## tetragonal ordered W$_{0.5}$Mo$_{0.5}$Al (P4mm), (110) facet, 11.4 Å thin film
PET-OMAD-S (machine-learned potential) results
surface energy: 2.18 J/m²

## tetragonal ordered Ga$_{0.75}$Al$_{0.25}$N (I$\bar{4}$2m), neutral Al$_{Ga}$ defect (site 1 of 2), supercell of 32 atoms
PBEsol+D3(BJ) results
theoretical largest energy gap near the Fermi level: 2.456 eV
theoretical gap between the highest occupied and lowest unoccupied levels: 2.456 eV
experiment: Ga0.75Al0.25N (alloy): optical gap = 4.2 eV (film, nanostructure, 10 K, approximate absorption edge, waveguide layer in GaN quantum dot heterostructure, photoluminescence excitation)

## monoclinic cobalt aluminum silicide (CoAlSi) (P2$_{1}$/m), neutral V$_{Si}$ defect, supercell of 36 atoms
r2SCAN results
remark: doubtful: the average over energy may be far from the value at the Fermi level itself, and can even change the other way
electronic density of states near the Fermi level (within about 0.4 eV): 0.383 states/eV per atom

## rhombohedral gallium bismuth telluride (GaBiTe$_{2}$) (R$\bar{3}$m), (10$\bar{1}$0) facet, 5.1 Å thin film
HSE06 results
theoretical smallest valence-to-conduction band gap at the same k-point: 0.404 eV

## Sn3Se3S (P21/m), sheet, 1 layer
r2SCAN+rVV10 results
formation energy from the elements: -0.37 eV/atom

## monoclinic yttrium niobium oxide (YNbO$_{4}$) (P2/c)
PBEsol results
minimum distance between any two atoms: 1.857 Å

## Ti6PtGe2 (P-62m), neutral Pt-on-Ti antisite (6-fold site), 27-atom cell
HSE06 results
electronic density of states near the Fermi level (within about 0.4 eV): 0.644 states/eV per atom

## trigonal Ti$_{9}$Zn$_{3}$C$_{2}$N (P$\bar{3}$m1)
r2SCAN results
volume: 14.1 Å³/atom

## V2AlC MAX phase (P63/mmc), Cl substituting for C, 1 in 8
r2SCAN results
electronic density of states near the Fermi level (within about 0.4 eV): 0.577 states/eV per atom

## orthorhombic Mg-Ni-Ga compound Mg$_{2}$NiGa$_{8}$ (Cmmm), Cd$_{Ga}$ defect (site 2 of 3), on 1 of 24 sublattice sites
PBEsol results
electronic density of states near the Fermi level (within about 0.4 eV): 0.361 states/eV per atom

## melilite-type Be$_{2}$Y$_{2}$SiO$_{7}$, neutral Be$_{Si}$ defect, supercell of 48 atoms
r2SCAN results
net spin magnetic moment per cell: 2 μB
largest local spin magnetic moment μ$_{spin}$: 0.275 μB

## half-Heusler LiZnAs (F$\bar{4}$3m), (110) facet, 16.6 Å thin film
r2SCAN+D3(BJ) results
surface energy: 0.80 J/m²